First-principles data

When P_i in orthorhombic TiSi (Pnma) (ground-state configuration, P adjacent to 4 Ti and 4 Si) is calculated with DFT (r2SCAN), the P vibrational energy ħω (lowest of three modes, frozen host lattice) is 34 meV, the P vibrational energy ħω (middle of three modes, frozen host lattice) is 47 meV and the highest vibrational mode energy ħω of P (host atoms fixed) is 51 meV.
When P bound to the Si vacancy in orthorhombic TiSi2 (Cmcm) (lowest in energy of the symmetry-distinct Si sites, P coordination: 2 Si + 6 Ti) is calculated with DFT (r2SCAN), the P vibrational energy ħω (lowest of three modes, frozen host lattice) is 33 meV, the P vibrational energy ħω (middle of three modes, frozen host lattice) is 36 meV and the highest vibrational mode energy ħω of P (host atoms fixed) is 42 meV.